First-principles data

Within r2SCAN ΔSCF on r2SCAN+rVV10 geometries, a surface Mo atom (bonded to H and 10 Mo; level with the adsorbate-free surface's top heavy atom; one of 3 alike) beside reacted HI (split into I (on Mo) and H (on Mo)) on bare (110)-oriented molybdenum surface (coverage 0.89 per nm²) (remark: its lab check passed, but had no case like this; other products may be lower) is found to have an E_B(Mo 3d5/2) (E_F = 0, calibrated to one experimental line) of 227.75 eV, a Mo 3d5/2 binding energy shift relative to the substrate peak of -0.15 eV, a Mo 3d5/2 initial-state shift vs. the substrate line of -0.01 eV and a relaxation contribution to the Mo 3d5/2 chemical shift with respect to the substrate peak of -0.14 eV.